Calculated properties

We ran r²SCAN+rVV10//rev-vdW-DF2 on CHCH2CHC* → CCH2CHC* + H* on Ru(0001) (remark: the same calculation in rev-vdW-DF2 missed its lab check) and found that its reaction barrier measured from the adsorbed reactant is 0.22 eV.

When H2* dissociation to 2 H* on C6H6/Mo(110) at a coverage of 1.1 C6H6/nm² (1.75 nm² cell) is calculated with RPBE//rev-vdW-DF2, the reaction barrier measured from the adsorbed reactant is 0.07 eV, the reverse Ea relative to isolated adsorbed products is 1.06 eV and the transition-state energy referenced to the vapor-phase reactant is -0.12 eV.